Q: What does r2SCAN meta-GGA give for the (100) face of intermetallic AuSn2 (Pbca) (top layer Sn, then Sn and Au)?
A: The vertical relaxation of surface tin (negative towards the centre of the slab) is 0.09 Å.

Q: What does r2SCAN meta-GGA give for the (10-11) face of strontium zinc arsenide SrZn2As2 (P-3m1) (top layer Zn, then As)?
A: The half the trace of the surface stress tensor (tensile positive) is 0.4 N/m.

Q: What does r²SCAN+rVV10 give for the (100) face of Sr5Ge2P6 (Pbam) (top layer half a layer of Sr, then P, from the bulk band edges)?
A: The electron affinity is 2.45 eV.

Q: What does r²SCAN with HSE06 band edges give for N incorporated on the O sublattice in Sn7GeO16 (Immm) (crystallographic site 8l, atomic coordinates 0, 0.19, 0.38) (remark: further charges may be stable)?
A: The number of unpaired electrons per defect of charge 0 is 1 and the number of unpaired electrons per defect of charge -1 is 0.00.

Q: What does r2SCAN meta-GGA give for the (001) face of intermetallic SrAu2Al2 (P4/nmm) (top layer half a layer of Sr, then Al)?
A: The electron work function is 2.37 eV.

Task: estimate the r²SCAN with HSE06 band edges result for Sb incorporated on the Te sublattice in magnesium orthotellurate (Mg3TeO6) (R-3) (on the 3a site, fractional coordinates 0, 0, 0) (remark: further charges may be stable).
Answer: E_ZPL (electron capture, initial charge 0) 3.59 eV, relaxation energy for electron capture in charge state 0 1.40 eV, mean phonon energy ħω for electron capture at q = 0 62 meV, lower limit on the Huang–Rhys factor for electron capture by a center of charge 0 22.7, classical ΔE_b for nonradiative electron capture at charge 0 0.85 eV and emission peak energy for radiative electron capture in charge state 0 2.19 eV

Q: What does HSE06 hybrid DFT give for Mg incorporated on the Zr sublattice neighboring the H interstitial in baddeleyite (zirconia) (remark: shallow levels aren't counted)?
A: The lowest stable charge state is -3 e.

Task: estimate the r2SCAN meta-GGA result for a substitutionally disordered alloy of (Ga0.9585Co0.0415)2O3 (C2/m).
Answer: alloy formation energy relative to the end members 2.0 meV per atom, regular solution parameter Ω 0.123 eV per shared site, spin magnetisation per atom 0.00 μB per atom, theoretical density 5.93 g/cc and excess volume relative to Vegard's law -0.2 %

Q: What does r2SCAN meta-GGA give for the (01-12) surface of Ba3Sc4O9 (R-3) (ending in half a plane of BaO over O)?
A: The half the trace of the surface stress tensor (tensile positive) is 1.2 N/m.

Q: What does r2SCAN meta-GGA give for the (102) face of HZO (HfZrO4) (P21) (top layer ZrO, then HfO)?
A: The occupied surface-state energy referenced to the valence band top is 0.48 eV and the half the trace of the surface stress tensor (tensile positive) is -1.5 N/m.

Q: What does r2SCAN meta-GGA give for the (21-34) face of lanthanum yttrium oxide La3YO6 (R-3) (top layer LaO, then LaO and La2Y2O8)?
A: The calculated E_gap at the surface is 2.94 eV.

Task: estimate the r2SCAN meta-GGA result for a random alloy of Mn3.75Zr1.25Si3 (P63/mcm).
Answer: enthalpy of formation -0.39 eV per atom

Q: What does r2SCAN meta-GGA give for the (010) face of orthorhombic yttrium molybdate (Pbcn) (top layer 2 O, then 2 O, Mo and 2 Mo)?
A: The occupied surface-state energy referenced to the valence band top is 2.10 eV and the half the trace of the surface stress tensor (tensile positive) is 0.1 N/m.

Q: What does r²SCAN with HSE06 band edges give for Li incorporated on the Sr sublattice in Sr-hardystonite (strontium zinc silicate) (remark: further charges may be stable)?
A: The E_ZPL (electron capture, initial charge 0) is 4.58 eV, the relaxation energy for electron capture in charge state 0 is 1.17 eV, the mean phonon energy ħω for electron capture at q = 0 is 76 meV, the classical ΔE_b for nonradiative electron capture at charge 0 is 2.49 eV, the emission peak energy for radiative electron capture in charge state 0 is 3.41 eV and the luminescence band width at room temperature for capture of an electron by the defect with charge 0 is 0.74 eV.

Task: estimate the HSE06 hybrid DFT result for Ga incorporated on the Al sublattice neighboring Hf incorporated on the Al sublattice in theta-alumina.
Answer: trap level E_t − E_v (+/-) 5.36 eV and trap depth E_c − E_t (+/-) 1.21 eV

Q: What does DD-RSH-CAM give for antisite Bi on the Ba sublattice in Ba2BiSbO6 (R-3) (remark: further charges may be stable)?
A: The trap level E_t − E_v (+/0) is 2.65 eV and the donor ionization energy (+/0) is 0.89 eV.

Task: estimate the r2SCAN meta-GGA result for chalcopyrite silver gallium selenide.
Answer: E above hull 0.0 meV per atom, atomisation energy per atom 3.23 eV per atom and theoretical density 5.60 g/cc
When it is measured, the cohesive energy is 3.651 eV per atom (mass spectrometry) and the density is 5.84 g/cm³ (chalcopyrite, X-ray).

Q: What does r²SCAN+rVV10 with HSE06 band edges give for S vacancy in Sr2SnS4 (Ama2) (site 4b at 0.25 0.07 0.81) (remark: further charges may be stable)?
A: The trap level E_t − E_v (2+/0) is 1.25 eV and the trap depth E_c − E_t (2+/0) is 2.36 eV.

Q: What does r2SCAN meta-GGA give for the (210) face of cubic antiperovskite Ca3BiN (top layer half a layer of CaBi, then Ca2N, from the bulk band edges)?
A: The ionization potential is 3.09 eV.

Task: estimate the r²SCAN+rVV10 result for the (001) surface of NbSbF10 (P-1) (ending in F over F and F).
Answer: surface energy 0.12 J m-2

Q: What does r2SCAN meta-GGA give for one nitrogen and one niobium atom with their lattice sites swapped in γ-Nb4N3 (charge: 0) (remark: ends as another defect, in which an exchanged atom lies far from the site that it was given)?
A: The ΔE for site exchange of a nearby atom pair is 9.25 eV.

Q: What does r²SCAN with HSE06 band edges give for F incorporated on the Se sublattice in bismuth copper oxyselenide (BiCuOSe) (P4/nmm) (in the growth environment that most promotes this defect)?
A: The energy of formation for net charge +1 with the electron chemical potential at the VBM is 0.57 eV, the energy of formation for net charge 0 with the electron chemical potential at the VBM is 1.71 eV and the energy of formation for net charge -1 with the electron chemical potential at the VBM is 2.89 eV.

Q: What does r²SCAN with HSE06 band edges give for a Mg vacancy in SrMg3SiN4 (I41/a) (16f (0.02, 0.41, 0.56))?
A: The trap level E_t − E_v (-/2-) is 1.23 eV and the trap depth E_c − E_t (-/2-) is 2.53 eV.

Q: What does r2SCAN meta-GGA give for the (103) face of strontium nickel germanide SrNi2Ge2 (I4/mmm) (top layer Ni, then Ge)?
A: The surface energy is 0.90 J m-2.

Task: estimate the r2SCAN meta-GGA result for the (1-11) face of bismuth molybdenum oxide Bi14MoO24 (P1) (top layer BiO, then Bi2O3, from the bulk band edges).
Answer: electron affinity 2.29 eV

Task: estimate the HSE06 hybrid DFT result for the (001) surface of B-Nb2O5 (C2/c) (ending in O over O, from the bulk band edges).
Answer: electron affinity 4.85 eV
When Nb2O5 (phase not stated) is measured, the electron affinity is 4.25 eV.

Q: What does r2SCAN meta-GGA give for a random alloy of Pd0.5Pt0.5Si (Pnma)?
A: The mean atomic volume is 14.9 Å^3/atom.

Q: What does r2SCAN meta-GGA give for the (100) face of tristrontium silicate (Sr3SiO5) (I4/mcm) (top layer Sr, then 2 O)?
A: The half the trace of the surface stress tensor (tensile positive) is 0.4 N/m.

Q: What does HSE06 hybrid DFT give for the (110) face of silver zinc gallium sulfide AgZn2GaS4 (I-42m) (top layer S, then 2 Zn, from the bulk band edges)?
A: The ionization potential is 6.78 eV.

Task: estimate the r2SCAN meta-GGA result for the (001) face of thulium iron silicide TmFe2Si2 (I4/mmm) (top layer half a layer of Tm, then Si).
Answer: half the trace of the surface stress tensor (tensile positive) 1.8 N/m

Task: estimate the HSE06 hybrid DFT result for Mg incorporated on the Hf sublattice neighboring Mg incorporated on the Hf sublattice in monoclinic hafnium oxide (remark: Mg_Hf–Mg_Hf(-4) may not be converged).
Answer: spin magnetic moment in the -4 charge state 0 μ_B

Q: What does r²SCAN with HSE06 band edges give for W incorporated on the Nb sublattice in lithium triniobate (LiNb3O8) (Cmcm) (8f (0, 0.13, 0.56)) (remark: further charges may be stable; Its formation energy is below zero at every Fermi level, so either the crystal takes up this defect in bulk, or a competing phase that would limit it isn't listed)?
A: The emission linewidth at room temperature for hole capture by the 0 charge state is 0.59 eV.